Compound & Symmetry & Case & Functional & Remark & Result \\
\hline
TiCr$_3$N$_4$ & Pm$\bar{3}$m, cubic & - & MACE-MPA-0 (machine-learned potential) & not the ground state & G$_{Hill}$ 77.54 GPa; isotropic Young's modulus in the Voigt–Reuss–Hill (VRH) scheme 207.7 GPa; highest zone-center phonon frequency of the computed cell 339.4 1/cm; Voigt-Reuss-Hill Poisson ratio ν$_{VRH}$ 0.339; longitudinal sound velocity v$_l$ (polycrystalline) 7.086 km/s; isotropic aggregate V$_S$ 3.497 km/s \\
β-AuSe & - & [001] axis strained by +1.5%, remaining dimensions unchanged & HISS+SOC & doubtful & calculated lowest direct bandgap 1.863 eV \\
CaCuSi$_3$ & I4mm, tetragonal & - & PET-MAD-S 1.6 (machine-learned potential) & - & E$_{form}$ -0.25 eV/atom \\
ScSeF & C2/m, monoclinic & (001)-plane biaxial strain: +1.5% & PBEsol0 & - & calculated E$_{gap}$ 3.37 eV \\
Ti2CuPb & P4/mmm & - & HSE12s & - & calculated E$_{gap}$ 0.00 eV \\
TiCuZnAl & Pmmm & - & MS-B86bl & doubtful: it includes the strain energy of another functional's geometry & E$_{form}$ -0.26 eV/atom \\
Ba$_3$SrC$_8$ & C2, monoclinic & shear strain of +5.4% between the [100] and [010] directions & HSE06 hybrid DFT & - & wavenumber of the lowest-lying optical phonon at the Brillouin zone centre (negative if imaginary) 41.93 1/cm \\
CoGe$_2$N$_2$S$_2$ & C2/m, monoclinic & under an applied pressure of 2 GPa & rev-vdW-DF2 & - & calculated E$_{gap}$ 0.00 eV \\
CuSnO$_3$ & Pmma, orthorhombic & - & PBEsol+SOC & - & DOS near E$_F$ (about ±0.4 eV) 0.437 states/eV per atom; maximum atom-resolved spin moment 0.566 μB; largest orbital moment magnitude on any atom 0.064 μB \\
Sr$_2$La$_2$Ag$_2$Se$_3$S$_3$ & Cm, monoclinic & - & PBEsol+D3(BJ) & - & effective mass of electrons 0.43 m₀ \\
Sc2ZrN3 & Immm & - & HSE12s & - & θ$_D$^el 858.0 K \\
Sc$_2$H$_2$O$_2$SeS & Pm, monoclinic & - & r2SCAN meta-GGA & - & mean distance d$_{avg}$ of the 3 nearest atoms from the Sc site 2.202 Å \\